Compound & Space group & Case & Method & Result \\
\hline
Pd5AuSn3 & P63/mcm & - & PET-OMAD-S (machine-learned potential) & elastic constant C44 20.19 GPa; Poisson's ratio (Hill average) 0.398; longitudinal speed of sound in a polycrystal 3.963 km/s; transverse speed of sound in a polycrystal 1.635 km/s; elastic Debye temperature 215.1 K \\
rhombohedral Co$_2$Pb$_5$ & #166 & - & MACE-MPA-0 (machine-learned potential) & elastic constant C44 29.72 GPa; Poisson's ratio (Hill average) 0.353; longitudinal speed of sound in a polycrystal 2.586 km/s; transverse speed of sound in a polycrystal 1.233 km/s; elastic Debye temperature 140.9 K \\
Mg2Ge2S3Se & R-3m & - & PET-OMat-S (machine-learned potential) & elastic constant C44 50.51 GPa; Poisson's ratio (Hill average) 0.239; longitudinal speed of sound in a polycrystal 5.565 km/s; transverse speed of sound in a polycrystal 3.260 km/s; elastic Debye temperature 398.0 K \\
trigonal HfSn$_3$SSe$_7$ & #156 & - & SevenNet-l3i5+D3(BJ) (machine-learned potential) & elastic constant C44 9.52 GPa; Poisson's ratio (Hill average) 0.273 \\
hexagonal Zr$_2$Te & #194 & constrained to the Ti$_2$Te lattice & PET-OMat-S (machine-learned potential) & elastic constant C44 92.76 GPa; Poisson's ratio (Hill average) 0.358; longitudinal speed of sound in a polycrystal 5.668 km/s; transverse speed of sound in a polycrystal 2.663 km/s; elastic Debye temperature 327.3 K \\
hexagonal ZrCrN$_2$ & #174 & - & PET-OMat-S (machine-learned potential) & elastic constant C44 88.59 GPa; Poisson's ratio (Hill average) 0.292; longitudinal speed of sound in a polycrystal 7.111 km/s; transverse speed of sound in a polycrystal 3.856 km/s; elastic Debye temperature 577.1 K \\
trigonal InMgTiCl$_6$ & #149 & constrained to the InCdTiCl$_6$ lattice & SevenNet-l3i5 (machine-learned potential) & elastic constant C44 4.75 GPa; Poisson's ratio (Hill average) 0.284; longitudinal speed of sound in a polycrystal 2.923 km/s; transverse speed of sound in a polycrystal 1.606 km/s; elastic Debye temperature 172.2 K \\
rhombohedral Al$_5$N$_3$PAs & #160 & - & PET-MAD-S 1.6 (machine-learned potential) & elastic constant C44 41.48 GPa; Poisson's ratio (Hill average) 0.320; Vickers hardness (empirical estimate) 8.036 GPa; longitudinal speed of sound in a polycrystal 7.762 km/s; transverse speed of sound in a polycrystal 3.996 km/s; elastic Debye temperature 551.6 K \\